hydroxylated m-ZrO₂(1̄11) with 4.5 × 10¹⁴ bridging OH/cm², reaction [C5H7O2]* + Ru(tmm)(CO)3 → [C5H7O2]Ru(tmm)(CO)2* + CO (Ru(tmm)(CO)3 = tricarbonyl(trimethylenemethane)ruthenium) at a full inhibitor layer of acetylacetone (enol) (bound by Hacac + OH* → C5H7O2* + H2O; 3.0 per nm²), at a gas pressure of 10 Pa, in a 1.33 nm² simulation cell / transition-state theory on rev-vdW-DF2//r2SCAN+rVV10 (remark: not checked against measurements; from a constrained structure, not a true saddle; with estimated vibrations) / common logarithm of the forward reaction rate coefficient (per second, from the adsorbed state) at 250 °C -36.1
pristine W(110), reaction MoCl5 → MoCl4* + Cl* at a full inhibitor layer of C6H6 (bound by C6H6 → C6H5* + ½ H2; 2.7 per nm²), less one molecule per cell,, 1.48 nm² supercell / rev-vdW-DF2//r2SCAN+rVV10 (remark: not checked against measurements; from a constrained structure, not a true saddle) / transition-state energy relative to the separated reactants -5.15 eV / shift of the transition-state energy by the inhibitor, inhibited less uninhibited surface, each at its best site 0.99 eV
amorphous WO₃, OH coverage 4.1 nm⁻² (native WOx model), tetrakis(dimethylamido)hafnium adsorbed on a full inhibitor layer of bis(dimethylamino)dimethylsilane (bound by SiMe2(NMe2)2 + 2 H* → SiC4H13N* + C2H7N; 2.0 per nm²), 1.46 nm² supercell / r2SCAN+rVV10 (remark: one patch of a glass that a learned potential made) / d_min(H_molecule–O_surface) 2.44 Å / vertical distance of the precursor's Hf above the undisturbed layer's highest heavy atom 2.8 Å / Bader charge of the adsorbate 0.01 e
rock-salt AlN doped with 25 at.% In (cation basis), zero external stress, random alloy modelled by one Al₃₆In₁₂N₄₈ SQS / r2SCAN+rVV10 (remark: not checked against measurements) / a-axis lattice constant 4.221 Å
free-standing (001) slab of antipolar orthorhombic (Pbca) HfO₂ with 6 cation layers, ε∥ = -3% (biaxial), both faces clean, (hkl) in the 10.0 × 5.2 × 5.0 Å setting / r2SCAN+rVV10 (remark: not checked against measurements) / ⟨dM–O⟩ for surface μ_2-O 1.99 Å / average Bader charge of 2-fold coordinated surface O -1.27 e / ⟨dM–O⟩ for surface μ_3-O 2.11 Å / average Bader charge of 3-fold coordinated surface O -1.31 e / ⟨dM–O⟩ for surface μ_4-O 2.18 Å / average Bader charge of 4-fold coordinated surface O -1.34 e
gaseous ReO2Br⁻, doublet, anion of: bromodioxorhenium / ωB97X-D3(BJ) / q_Hirshfeld(Re) 0.17 e / Hirshfeld charge per O atom -0.42 e / q_Hirshfeld(Br) -0.32 e / Hirshfeld spin population ρ_spin(Re) 0.82 / Hirshfeld spin density on each oxygen atom 0.04 / Hirshfeld spin population ρ_spin(Br) 0.10
bond-breaking step that turns adsorbed AlHI into adsorbed AlI plus hydrogen adatom on Al/Ir-terminated IrAl(110) / optB88-vdW//rev-vdW-DF2 (remark: the same calculation in rev-vdW-DF2 missed its lab check; a bond is so stretched that an adsorbate may be little more than its pieces) / energy barrier for the surface reaction from the adsorbed initial state 0.14 eV
Ge–Sn bond cleavage in GeH₃-SnH₃ (a cluster model of GeSn) by OH⁻ in aqueous solution, 3 additional explicit water molecules, 1 M etchant, direct pathway without adduct formation / DLPNO-CCSD(T)/CBS//B3LYP-D4 plus ωB97M-V/SMD solvation (remark: this method missed its lab check) / free energy of activation ΔG_act (25 °C, max. rise from reactants or any prior minimum) 108.2 kJ/mol / log10 of the per-bond transition state theory rate in s⁻¹ at 25 °C in 1 M etchant -6.2
the Σ39 (752)[-111] symmetric tilt grain boundary in bcc Nb / RPBE (remark: not checked against measurements) / W_sep 3.18 J m-2
V-doped t-ZrO₂ (P42/nmc) with 12.5% of cation sites substituted and 3.12% of cation sites vacant for charge compensation, zero external stress, random alloy modelled by one Zr₂₇V₄O₆₄ SQS / r2SCAN+rVV10 (remark: this method missed its lab check; the tetragonal cell is distorted, and is tetragonal only on average) / energy difference from the polar Pca2_1 phase, E − E(Pca2_1) -29.5 meV per formula unit
diamond cubic Si, B–Pt complex (B_Si–Pt_Si), charge 0, spin 1/2, about C3v symmetry, nucleus: Si with 3 Si at 2.37 to 2.39 Å and 1 Pt at 2.38 Å, 3.9 Å from the atom with the most spin, mean of 3 alike / DD-PBE0 on HSE06 geometries (remark: the isotropic part lacks core polarization) / isotropic HFCC of ²⁹Si -14.1 MHz / anisotropic ²⁹Si hyperfine constant b (A∥ = a + 2b) -2.73 MHz
pristine Pt(111), one impact of a neutral 14.3 eV Xe atom, incident angle 45° (0° = normal), undeflected path 1.61 Å from one Pt and 1.20 Å from a second, both in the topmost layer, sample at 0 K / r2SCAN molecular dynamics (remark: not checked against measurements; one trajectory, not a mean) / N_broken (slab bonds, final) 0.00
gaseous Co(CO)(NH3), name: ammine(carbonyl)cobalt / ωB97M-V//ωB97X-D3(BJ) (remark: not checked against measurements) / IE_ad 5.74 eV
system of two uncharged Al atoms in free space, lowest-energy state found, with respect to the isolated atoms / scalar-relativistic LDA (remark: not checked against measurements) / energy relative to the separated atoms at R = 1.4 Å 11.79 eV / energy relative to the separated atoms at R = 1.5 Å 7.961 eV / energy relative to the separated atoms at R = 1.6 Å 5.027 eV / energy relative to the separated atoms at R = 1.8 Å 1.183 eV / energy relative to the separated atoms at R = 2 Å -0.801 eV / energy relative to the separated atoms at R = 2.2 Å -1.683 eV
O vacancy near the o-Hf₀.₅Zr₀.₅O₂(100)/a-SiO₂ interface, 5.9 Å into orthorhombic Hf₀.₅Zr₀.₅O₂ from interface 1, site bonded to 1 Hf + 2 Zr / HSE06 (remark: one site in one model; this method missed its lab check) / Fermi energy, from the orthorhombic Hf₀.₅Zr₀.₅O₂ VBM, at which charge states -1 and -2 are equally stable 5.14 eV / transition level below conduction band of orthorhombic Hf0.5Zr0.5O2 (-1/-2) 0.43 eV / thermodynamic transition level ε(-1/-2) relative to the valence band maximum of amorphous SiO₂ 5.79 eV / (-1/-2) charge transition level below the CBM of amorphous SiO₂ 1.69 eV
wurtzite BeO (space group P6₃mc), O-site vacancy, charge +2, atom: O with 4 Be at 1.55 to 1.69 Å, 2.7 Å from the defect / r2SCAN / QTAIM atomic charge of O in the ground state -1.72 e / shift in the QTAIM atomic charge of O from its value in the defect-free crystal 0.00 e
B–Na pair (neutral atoms, isolated), head-on approach along the lowest potential curve found, at the stated c.m. energy / scalar-relativistic ωB97M-V (remark: not checked against measurements) / turning-point distance for a collision energy of 1000 eV 0.2343 Å / turning-point distance for a collision energy of 3000 eV 0.1268 Å
CrB-type AlZr, r²SCAN geometry, a < c < b setting / HSE06 + Boltzmann transport with a constant mean free path (remark: not checked against measurements) / transverse orbital magnetoresistance ratio averaged over three axes for field times mean free path of 100 T nm 0.67 % / transverse orbital magnetoresistance ratio averaged over three axes for field times mean free path of 1000 T nm 25 % / ordinary (orbital) longitudinal magnetoresistance averaged over three axes at a field–mean-free-path product of 100 T nm 0.37 % / ordinary (orbital) longitudinal magnetoresistance averaged over three axes at a field–mean-free-path product of 1000 T nm 11 %
dicobalt hexacarbonyl tert-butylacetylene adsorbed on TiN(111), with a full layer of O in the places of the next N, and H on one O in three, undissociated, 0.62 molecules/nm² / r2SCAN+rVV10 (remark: not checked against measurements; an idealized termination) / ΔE_ads (negative means binding) -1.14 eV
rutile TiO2 with 1 Si for Ti in 8 formula units, (110) film clamped to the lattice of IrO2, space group Cm, the ideal rutile cell's axes a ≤ b / PBEsol (remark: the same calculation in PBEsol on the r2SCAN+rVV10 structure missed its lab check; for one orientation of the dopants) / optical dielectric constant along the a axis 6.80 / high-frequency dielectric constant along b 6.80 / high-frequency dielectric constant along c 6.86
decomposition of adsorbed Rh(PF₃)₃ to adsorbed Rh(PF₃)₂ and adsorbed PF₃ on Al/Rh-terminated RhAl(110) / r2SCAN+rVV10//rev-vdW-DF2 (remark: this method puts whole depositions too far uphill) / ΔE_rxn (species adsorbed separately) -0.80 eV
a-SiO₂, one CO2 molecule, static geometry at the minimum-energy site of one simulation cell, centre 3.09 Å from the closest atom of the guest-free glass, closest contact C···O = 3.06 Å / r2SCAN+rVV10 (remark: a learned potential made the glass) / net charge of the molecule from Bader analysis -0.02 e / maximum bond length in the molecule 1.170 Å / maximum displacement magnitude among the glass matrix atoms 0.08 Å / energy cost of deforming the glass 0.01 eV
β-Si₃N₄(0001) slab terminated by 6.0 NH₂ and 6.0 NH per square nanometer of surface, C atom (in C5H7O2, which has no bond to the surface; bonded to O and 2 C; one of 2 alike) of reacted acetylacetone (enol) (split into C5H7O2 (with no bond to the surface) and H (on N)), 0.67 nm⁻² coverage / HSE06 ΔSCF on r2SCAN+rVV10 geometries (remark: not checked against measurements; other products may be lower) / C 1s core-electron binding energy shift (ΔCEBE) relative to C attached to O and 2 C in gas-phase 2,4-pentanedione, with bond lengths to heavy atoms of 1.31, 1.38 and 1.49 Å -2.39 eV
alpha-Al₂O₃, P incorporated on the Al sublattice, charge state 0, C3 symmetry / HSE06 at r2SCAN's lattice / average distance between the defect P and its 3 neighbouring O atoms in a supercell of 80 lattice sites sampled at a single k-point 1.713 Å
step with initial state cyclo[CH(O)CHCHCHCH]* and final state CHCHCHCHCHO* on Cu (111) / harmonic transition-state theory on optB88-vdW//rev-vdW-DF2 (remark: the same calculation in rev-vdW-DF2 missed its lab check on barriers) / log10 k_fwd (s⁻¹) at 200 °C 5.3 / log10 k_fwd (s⁻¹) at 300 °C 6.7 / log10 k_fwd (s⁻¹) at 400 °C 7.7 / log₁₀ of the backward rate constant kb (s⁻¹) at 300 °C 7.2
the reaction SiCl2F* → SiCl2* + F* on Mo/Si-terminated tetragonal MoSi2(110) / rev-vdW-DF2 (remark: this method missed its lab check; no saddle was found on the path) / maximum energy along the proposed reaction path, relative to the adsorbed reactant 0.76 eV
CH₂C(O)CHCO + O → CHC(O)CHCO + OH reaction with all species adsorbed on Co(0001) / harmonic transition-state theory on RPBE//rev-vdW-DF2 / log10(kf/s⁻¹) at 200 °C, per site at unit coverages -1.4 / log10(kf/s⁻¹) at 300 °C, per site at unit coverages 1.2 / log10(kf/s⁻¹) at 400 °C, per site at unit coverages 2.9 / lg(k_rev/s⁻¹) at 300 °C, site-normalised, unit coverages 6.5
gas-phase reaction TaPhF4 → TaF4 + Ph / CCSD(T)//PBE0-D3(BJ) (remark: not checked against measurements) / bond dissociation enthalpy at 298 K 339.9 kJ/mol
a-InGaZnO (In:Ga:Zn = 1:1:4), O atom (neighbours Ga at 1.86 Å (which has 4 O), Zn at 1.97 Å (4 O), In at 2.06 Å (5 O)), undefected host, quenched structure no. 1, broadening width 1 eV, energies corrected to reproduce the experimental peak in ZnO / r2SCAN with a full core hole (remark: not checked against measurements; a learned potential made the glass) / O K-edge σ_abs at peak 1 of 4 1.03 Mb / O K-edge XAS intensity at the top of peak 2 of 4 (as a cross section) 0.90 Mb / σ_abs at the 3rd of 4 O K-edge peaks 0.39 Mb / oxygen K-edge X-ray absorption cross section at peak 4 of 4 0.43 Mb
InCl3 adsorbed on bare Ru(0001), coverage 0.99 per nm², reacted: split into InCl (on Ru) and 2 × Cl (on Ru), 2 In-Cl bonds opened / vdW-DF2 / shortest adsorbate–surface In–Ru distance 2.84 Å
the reaction CO2* → CO* + O* on Rh(111) precovered with 9.9 O per nm², 1.01 nm² cell / RPBE//rev-vdW-DF2 (remark: the layer rearranges into a higher form than its reference, and a lower one may exist; the search may have missed a lower arrangement of the layer) / Ea,rev (from separately adsorbed products) 0.92 eV / transition-state energy relative to the gas-phase reactant 3.00 eV / transition-state destabilization relative to the clean surface, both energies referenced to the gas (positive = less stable) 1.92 eV
gas-phase dissociation LaMe2(OH) → LaMe2 + OH / r2SCAN-D4//ωB97X-D3(BJ) (remark: not checked against measurements) / BDE at 0 K 5.12 eV